DFT results

- In4PBi2Sb in I-4: DFT-r2SCAN density 6.283 g/cm^3, average nearest-neighbor distance 2.703 Å, unit cell dimension a 6.496 Å, c-axis length 12.90 Å, average distance from the Bi site to its 4 nearest neighbors 2.912 Å
- BiF3 in Cmcm: HSE06+D3 density 8.064 g/cm^3, average nearest-neighbor distance 2.291 Å, unit cell dimension a 3.805 Å, b 7.935 Å, c-axis length 7.256 Å, average distance from the Bi site to its 3 nearest neighbors 2.321 Å [observed: BiF3 (cubic D03 type, Fm-3m): density = 8.73 g/cm³]
- PdNiRb2Cs2Se4 in Pmm2: DFT-r2SCAN density 4.993 g/cm^3, average nearest-neighbor distance 2.900 Å, unit cell dimension a 3.734 Å, b 7.810 Å, c-axis length 10.47 Å, avg. 1NN shell distance (Rb site) 3.650 Å
- Zr2GeP3 in P-4m2: DFT-r2SCAN density 5.538 g/cm^3, average nearest-neighbor distance 2.642 Å, unit cell dimension a 3.587 Å, c-axis length 8.110 Å, avg. 1NN shell distance (P site) 2.839 Å
- Co2Al3 in P-3m1: DFT-r2SCAN density 4.959 g/cm^3, average nearest-neighbor distance 2.402 Å, unit cell dimension a 3.987 Å, c-axis length 4.835 Å, avg. 1NN shell distance (Al site) 2.594 Å
- Hf4InC3 in P63/mmc: DFT-r2SCAN density 11.97 g/cm^3, average nearest-neighbor distance 2.361 Å, unit cell dimension a 3.305 Å, c-axis length 25.36 Å, average distance from the In site to its 12 nearest neighbors 3.221 Å
- IrCa2O4 in P4/mmm: DFT-r2SCAN (remark: doubtful: a missing or small moment may come from starting with too little spin, or none) density 5.888 g/cm^3, average nearest-neighbor distance 2.085 Å, unit cell dimension a 5.623 Å, c-axis length 3.000 Å, average distance from the Ca site to its 8 nearest neighbors 2.491 Å
- Ni3Ir3Mo4 in P3m1: DFT-PBEsol density 13.79 g/cm^3, average nearest-neighbor distance 2.606 Å, unit cell dimension a 2.702 Å, c-axis length 21.65 Å, average distance from the Ir site to its 12 nearest neighbors 2.660 Å